DFT results

1. bilayer of GaSe-type GaInS2 (S-In-Ga-S from the bottom) on SnS2 sliding from AbC AccA to AbC BaaB stacking, sites lettered from the bottom, anions in capitals, strained to a common lattice: r²SCAN+rVV10 (remark: not checked against measurements; the shear stress is rough) theoretical interfacial shear strength for sliding out of AbC AccA stacking 322 MPa
2. antiparallel bilayer of CdI2-type ZnBr2 on SnS2 sliding from AbC AcB to AbC BaC stacking, sites lettered from the bottom, anions in capitals, strained to a common lattice: r²SCAN+rVV10 (remark: not checked against measurements; the shear stress is rough) theoretical interlayer shear strength, sliding out of AbC AcB stacking 265 MPa